DFT results

Crystal & Symmetry & System & Theory & Remark & Result \\
\hline
NiSi & Pnma & randomly placed Ni vacancies, 12.0 per 100 lattice sites, or 24% of the Ni sites & DFT-PBEsol & a cell changed shape, which a film might not allow & density of states at the Fermi level 0.30 states/(eV atom) \\
cubic CoSi & P2₁3, no. 198 & suspended (100)-oriented film, 0.66 nm in thickness,, 12 atomic layers, both faces Co/Si-terminated and cut 0.87 Å above the next Co/Si layer, with 5.2 O atoms/nm² adsorbed in an ordered layer on the top face & RPBE on rescaled r2SCAN geometries & - & density of states at the Fermi level (per atom of the conductor) 0.362 states/(eV atom) \\
cubic Ir & Fm3̄m, no. 225 & suspended (100)-oriented film, 2.31 nm in thickness,, 12 atomic layers & PBEsol on rescaled r2SCAN geometries & - & density of states at the Fermi level 0.983 states/(eV atom) \\
cubic CoSi₂ & Fm3̄m, no. 225 & vacancies created by randomly removing Co atoms, 5.8 per 100 lattice sites, or 17% of the Co sites & LDA on PBEsol geometries & - & density of states at the Fermi level 0.30 states/(eV atom) \\
cubic Mo & Im3̄m, no. 229 & free-standing [111] nanowire (d = 0.94 nm), 12 atoms per repeat & DFT-r2SCAN & magnetic here, unlike the bulk, perhaps spuriously; functionals differ widely on its moments; another spin state competes & density of states at the Fermi level 0.964 states/(eV atom) \\
cubic NiAl & Pm3̄m, no. 221 & free-standing [100] nanowire (d = 0.91 nm), 16 atoms per repeat, as Al8Ni8 & PBEsol on rescaled r2SCAN geometries & functionals differ widely on its moments & density of states at the Fermi level 0.877 states/(eV atom) \\
cubic Rh & Fm3̄m, no. 225 & randomly located boron interstitial defects (B_i), 2.9 per 100 lattice sites & DFT-PBEsol & - & density of states at the Fermi level 1.2 states/(eV atom) \\
cubic RuAl & Pm3̄m, no. 221 & suspended (111)-oriented film, 1.12 nm in thickness,, 13 atomic layers, both faces Al-terminated, with 6.5 H atoms/nm² adsorbed in an ordered layer on the top face & DFT-r2SCAN & - & density of states at the Fermi level (per atom of the conductor) 0.932 states/(eV atom) \\